{"formula": "4H-SiC", "sg": "P6₃mc", "case": "P substitutional on Si next to a vanadium substitutional on Si, 4H polytype, charge 0, spin 1, on the quasi-cubic site of Si and the quasi-cubic site of Si, about C1 symmetry, nucleus: Si with 4 C at 1.84 to 1.90 Å, 3.09 Å from the atom with the most spin, mean of 2 alike", "xc": "hybrid DFT (HSE06)", "Voronoi atomic spin population ρ [electrons]": 0.008, "l = 0 projected spin population in the atom's PAW sphere [electrons]": 0.004, "p contribution to the site's PAW-sphere spin magnetisation [electrons]": 0.004}
{"formula": "m-HfO₂", "case": "Ba substitutional on Hf next to a F substitutional on O, charge 0, spin 1/2, on the O site with 3 Hf at a mean 2.08 Å, about C1 symmetry, nucleus: Hf with 8 O at 2.04 to 2.88 Å, 2.16 Å from the atom with the most spin", "xc": "r2SCAN on HSE06 geometries", "remark": "this charge is never the stable one", "Voronoi atomic spin population ρ [electrons]": -0.007}